Calculated properties

RbLi5Ca3B21F6 (P4/mmm); hybrid DFT (HSE06); computed min. direct gap 0.41 eV
SnGeSiS6 (P1); r2SCAN+rVV10; computed min. direct gap 1.79 eV
Mg3B6C8 (C2/c); hybrid DFT (HSE06); computed min. direct gap 1.57 eV
NaCoTaO4 (P1); r2SCAN+U; computed min. direct gap 2.55 eV
HgWI6 (P-1); r2SCAN+rVV10; computed min. direct gap 0.69 eV
Ni3IrO6 (R3); hybrid DFT (HSE06); computed min. direct gap 1.24 eV; theoretical density 7.69 g/cc; energy relative to competing phases 57 meV per atom
Cs4BaI6 (R-3c); hybrid DFT (HSE06); computed min. direct gap 4.83 eV
Cs2HgPb (Cmcm); hybrid DFT (HSE06); computed min. direct gap 0.37 eV; computed Eg (with SOC) 0.52 eV